Compound	Space group	System	Theory	Remark	N↑ − N↓ summed over all Ga atoms [electrons]	N↑ − N↓ summed over all In atoms [electrons]	N↑ − N↓ summed over all O atoms [electrons]	N↑ − N↓ summed over all Zn atoms [electrons]
IGZO (InGaZnO4)	P2/m	Ga vacancy, Ga and Zn ordered in rows, charge 0, spin 1/2, about C1 symmetry	DD-PBE0 on HSE06 geometries	the state is in doubt	0.00	0.01	0.98	0.01